First-principles data

Task: estimate the DFT (LDA) result for TiAuIn [F-43m].
Answer: frequency of the lowest Γ-point optical mode (negative values denote imaginary frequencies) 181.5 cm^-1